Computed values

## Cr₂AlNa₃S₆ in C2/m
r²SCAN results
E_form: -1.3 eV per atom

## Hf6Co5Cu in Immm
r²SCAN results
theoretical VBM–CBM gap: 0.0 eV

## HfLi₂Se₃ in C2/m
r²SCAN results
atomic volume: 21 A^3/atom

## Mg2GaSn3 in P4/mmm
r²SCAN results
CIE L*: 93
a* coordinate in CIELAB color space: 0.00
yellowness (b*): 1
colour coordinate C* (CIELAB): 1

## AcCmN₂ in R3̄m
r²SCAN results
principal EFG component Vzz at the Ac site: -21.7 ×10²¹ V/m²
actinium electric field gradient (EFG) asymmetry parameter: 0.00
principal EFG component Vzz at the N site: -0.11 ×10²¹ V/m²
nitrogen electric field gradient (EFG) asymmetry parameter: 0.00
absolute value of the nuclear quadrupole coupling constant of nitrogen: 0.057 MHz
maximum nitrogen nuclear quadrupole resonance (NQR) frequency: 0.042 MHz

## Al₂InCa₈ in Immm
r²SCAN results
N_3d(EF) of Ca in states/(eV·Ca atom): 0.34
N_5s(EF) of In in states/(eV·In atom): 0.004
N_5p(EF) of In in states/(eV·In atom): 0.21
N_3p(EF) of Al in states/(eV·Al atom): 0.15

## Fe3B2 in Immm
r²SCAN results
magnetic polarization J: 1.80 T
electron spin polarisation at εF: -40 %

## Li3HF2 in P3m1
r2SCAN + SOC results
spin splitting ΔEVB: 1 meV
SOC-induced conduction-band spin splitting: 0.00 meV